- m-HfO$_{2}$, $\mathrm{Sr_{Hf}}$–$\mathrm{H_{i}}$ pair, spin magnetic moments of 1 and 0 μB in charge states +2 and +1, respectively, metastable in charge state +1: DFT-HSE06 (remark: from an extrapolated curve; such values missed their lab check) reorganization energy in charge state +2, from the optimized geometry of charge state +1 1.15 eV, Huang–Rhys factor in charge state +2, starting from the geometry of charge state +1 39
- alpha-quartz SiO$_{2}$ [P3$_{2}$21, #154], $\mathrm{H_{i}}$ defect, total magnetic moment 0 μB for q = +1 and 1 μB for q = 0: DFT-HSE06 (remark: one charge is never the lowest (negative U); such values missed their lab check) reorganization energy in charge state +1, from the optimized geometry of charge state 0 5.32 eV
- Ga1 N1, $\mathrm{Sb_{N}}$ defect, total magnetic moment 1 μB for q = +3 and 2 μB for q = +2: HISS (remark: the spin is unsure; a lower electronic state was found; such values missed their lab check) reorganization energy in charge state +3, from the optimized geometry of charge state +2 0.90 eV, reorganization energy in charge state +2, from the optimized geometry of charge state +3 2.20 eV